First-principles data

When a nearest-neighbor C(O)–Ti(Hf) pair in HfO2 in Pca21 (charge +1, spin 1/2, on the O site with 3 Hf at a mean 2.10 Å, about C1 symmetry, nucleus: Hf with 7 O at 2.04 to 2.42 Å, 3.23 Å from the atom with the most spin) is calculated with r2SCAN on HSE06 geometries (remark: hardly checked against measurements for such a metal; this charge is never the stable one; the electron may be partly the host's own; the isotropic part lacks core polarization), the ¹⁷⁷Hf Fermi contact hyperfine interaction is 24.8 MHz and the dipolar ¹⁷⁷Hf hyperfine coupling constant T (A∥ = a_iso + 2T) is 1.34 MHz.